ordered BeSiP₁.₅Sb₀.₅ (space group C2); N12; heat of formation -0.20 eV/atom
CuHg2AlTeS3 (space group P1); BEEF-vdW; heat of formation -0.39 eV/atom
Al₂In₂N₃As (space group Pm); HSE06; heat of formation -0.35 eV/atom
ordered HfTa₀.₅Nb₀.₅Ge (space group Immm); PET-OMAD-S (machine-learned potential); heat of formation -0.65 eV/atom